Calculated properties

EtSH adsorbed on graphite(0001) (intact molecule, surface coverage 0.77 nm^-2) was studied in r²SCAN+rVV10, where its net Bader charge on the adsorbate equals 0.00 e and its work function change on adsorption equals 0.20 eV.
IrCl(CO)$_3$ on the (111) surface of iridium precovered with 5.8 CO species per nm² (lateral cell area: 1.03 nm²) was studied in rev-vdW-DF2 (remark: the layer rearranges into a higher form than its reference, and a lower one may exist), where its net Bader charge on the adsorbate equals -0.41 e, its work function change on adsorption equals 0.11 eV and its highest harmonic wavenumber of the adsorbate equals 2033 cm-1.
aniline adsorbed on hydroxylated α-Al2O3(0001), with 5.1 terminal OH and 5.1 bridging OH per nm² (intact molecule, surface coverage 0.73 nm^-2) was studied in r²SCAN+rVV10 (remark: at best metastable, as a reacted form is lower in r2SCAN+rVV10; a bond of the surface opens), where its net Bader charge on the adsorbate equals 0.05 e and its vacuum level shift on adsorption equals -1.28 eV.
SiH3Cl adsorbed on Si-terminated tetragonal WSi2(112) precovered with 12.9 O per nm² (1.24 nm² cell) was studied in rev-vdW-DF2 (remark: the surface itself rearranges; it may split as it lands; may include a further rebuilding of the surface), where its net Bader charge on the adsorbate equals 0.08 e, its work function change on adsorption equals -0.70 eV and its highest harmonic wavenumber of the adsorbate equals 2234 cm-1.
Within r²SCAN+rVV10, atomic N adsorbed on bare 4H-SiC(11-20) (adsorbate density 0.93 nm^-2) (remark: a bond of the surface opens) is found to have a net Bader charge on the adsorbate of -1.98 e, a vacuum level shift on adsorption of 0.08 eV and a magnitude of the adsorbate's Hirshfeld spin moment of 0.17 μB.
HCOOH* on Ru(0001) at an acac precoverage of 2.5 nm⁻² (1.59 nm² cell, acac: acetylacetonate) was studied in rev-vdW-DF2, where its net Bader charge on the adsorbate equals -0.60 e, its work function change on adsorption equals -0.26 eV and its highest harmonic wavenumber of the adsorbate equals 3112 cm-1.
Within rev-vdW-DF2, chd adsorbed on Rh(111) precovered with 1.9 (MeCp) per nm² (1.57 nm² cell, chd: 1,3-cyclohexadiene) is found to have a net Bader charge on the adsorbate of -0.25 e, a work function change on adsorption of -0.15 eV and a highest harmonic wavenumber of the adsorbate of 3021 cm-1.
Within rev-vdW-DF2, SiH$_2$I$_2$ adsorbed on Si-terminated MnP-structured RhSi(011) (b < a < c) precovered with 8.8 Cl nm⁻² (lateral cell area: 1.58 nm²) is found to have a net Bader charge on the adsorbate of 0.60 e, a work function change on adsorption of -0.48 eV and a highest harmonic wavenumber of the adsorbate of 1654 cm-1.
AlH(CH3)2Cl adsorbed on Al/Cu-terminated η2-CuAl(001) (axes b < c < a) was studied in rev-vdW-DF2, where its net Bader charge on the adsorbate equals -0.91 e, its work function change on adsorption (one adsorbate per 1.23 nm²) equals 0.16 eV and its highest harmonic wavenumber of the adsorbate equals 3001 cm-1.
Al(CH3CH(CH2)CH3)3 adsorbed on Al/Ni-terminated NiAl(110) precovered with 1.8 acac per nm² (1.64 nm² cell, acac: acetylacetonate) was studied in rev-vdW-DF2, where its net Bader charge on the adsorbate equals -0.25 e, its work function change on adsorption equals 0.19 eV and its highest harmonic wavenumber of the adsorbate equals 3026 cm-1.
adsorbed CH$_3$ on Si-terminated CoSi$_2$(111) carrying 5.4 pre-adsorbed Co per nm² (lateral cell area: 1.12 nm²) was studied in rev-vdW-DF2 (remark: the program warned about an electronic state), where its net Bader charge on the adsorbate equals -0.56 e, its work function change on adsorption equals -0.23 eV and its highest harmonic wavenumber of the adsorbate equals 3036 cm-1.
Within rev-vdW-DF2, TaCp adsorbed on Si-terminated TaSi2(10-12) precovered with 15.7 Si per nm² (lateral cell area: 1.53 nm²) (remark: the layer has a lower arrangement that the search missed; the layer is metastable) is found to have a net Bader charge on the adsorbate of 0.81 e, a work function change on adsorption of -0.39 eV and a highest harmonic wavenumber of the adsorbate of 3150 cm-1.
Within rev-vdW-DF2, CO$_2$ adsorbed on the CO-precovered Si-terminated Mo$_3$Si(110) surface (3.0 CO/nm²) (lateral cell area: 1.35 nm²) is found to have a net Bader charge on the adsorbate of -1.44 e, a work function change on adsorption of 0.23 eV and a highest harmonic wavenumber of the adsorbate of 1309 cm-1.
Within rev-vdW-DF2, atomic Ir adsorbed on Al/Ir-terminated IrAl(110) precovered with 5.9 AlCl per nm² (1.02 nm² cell) (remark: an adsorbed state may be short-lived) is found to have a net Bader charge on the adsorbate of -2.35 e, a work function change on adsorption of -0.03 eV and a highest harmonic wavenumber of the adsorbate of 138 cm-1.